| Crystal | Space group | System | Functional | Remark | E_form at the VBM (q = +1) [eV] | E_form at the VBM (q = 0) [eV] |
|---|---|---|---|---|---|---|
| rock-salt magnesium selenide | Fm-3m | Sc_Mg, in the growth that favours it most | r2SCAN with HSE06 band edges | further charges may be stable | -2.08 | 0.07 |